Calculations on PbSn3Ru2 (Fmm2) with r2SCAN+rVV10 yield a density of states within about 0.4 eV of the Fermi level of 0.650 states/eV per atom and an energy of mixing from RuSn2 and RuPb2 in the I4/mcm structure of 14.04 meV/atom.
Calculations on a gallium dopant on a zinc site (GaZn) in ZnPdLa2 (P21/m) (1-in-8 replacement) with HSE06 yield a density of states within about 0.4 eV of the Fermi level of 0.724 states/eV per atom.
With r2SCAN+SOC, we obtain for a lutetium dopant on a titanium site (LuTi) (11-fold site) in SnTi2 (P63/mmc) (1-in-24 replacement) a density of states within about 0.4 eV of the Fermi level of 0.816 states/eV per atom.
Calculations on Ti6CN2 (P42/mnm) with PBEsol yield a density of states within about 0.4 eV of the Fermi level of 0.549 states/eV per atom.